Simulation summary

AlHF2* on Ru(0001) | RPBE//rev-vdW-DF2 (remark: the same calculation in rev-vdW-DF2 missed its lab check on binding energies) | harmonic-oscillator adsorption free energy at 10 Pa, 200 °C -0.52 eV | harmonic-oscillator adsorption free energy at 10 Pa, 300 °C -0.27 eV | harmonic-oscillator adsorption free energy at 10 Pa, 400 °C -0.03 eV